Calculated properties

oxygen vacancy with 2 incorporated fluorine atoms near the interface of monoclinic HfO$_{2}$(001) on amorphous SiO$_{2}$, located in the monoclinic-phase HfO$_{2}$, 5.9 Å off interface #1
functional: hybrid DFT (HSE06)
remark: one site in one model; its depth differs with its charge; not checked against measurements
passivation reaction energy (negative if exothermic) exchanging atoms with F2 molecules (Fermi level at mid-gap of monoclinic HfO2): -7.89 eV
passivation reaction energy (negative if exothermic) from 2 HF, releasing H2 (Fermi level at mid-gap of monoclinic HfO2): -2.08 eV

Ge(100)-(2×1), with one Br on each dimer atom, etch step (*Ge)2GeBr2 + H2O(g) → (*Ge)GeBr2(OH) + *GeH (H2O breaking the Ge-Ge back bond; once the site has reacted with 1 Br2), 1.28 nm² cell
functional: RPBE//r2SCAN+rVV10
remark: r2SCAN+rVV10 missed its lab check on barriers; a higher saddle may lie on the way; includes the strain of a crowded layer; one ligand starts as a bridge to another atom; other bonds change too; the saddle covers only a later part of the step
activation energy from the adsorbed state: 0.43 eV
transition-state energy relative to the separated reactants: 0.82 eV
overall activation barrier ΔE‡ (largest uphill difference between any state and a subsequent one): 0.82 eV

SiO$_{2}$-on-Si$_{3}$N$_{4}$ structure, Si atom (bonded to 3 N at 1.79 to 2.07 Å; 3.5 Å from the defect's centre; 6.2 Å into the amorphous Si3N4 from the other interface) at an N vacancy (charge -3; 4.6 Å into the amorphous Si3N4 from the interface) in a stack
functional: hybrid DFT (HSE06)
remark: one small model of the interface; atoms move off their sites
ground-state IAO charge of Si: 0.57 e

amorphous InGaZnO_x (In/Ga/Zn molar ratio 1/4/1), O atom (neighbours Ga at 1.83 Å (which has 4 O), Ga at 1.96 Å (4 O), Zn at 1.98 Å (4 O); 2.56 Å from the defect) at an O vacancy holding one H (charge +1; as H on metal; the missing O was bonded to 2 Ga and 1 Zn; nearest metals Zn at 1.6 Å, Ga at 1.7 Å, Ga at 3.1 Å, Ga at 3.1 Å and Ga at 3.3 Å)
functional: HSE06 on r2SCAN geometries
remark: such values missed their lab check; a learned potential made the glass
¹⁷O QCC (C_Q): 5.40 MHz
EFG asymmetry parameter η: 0.23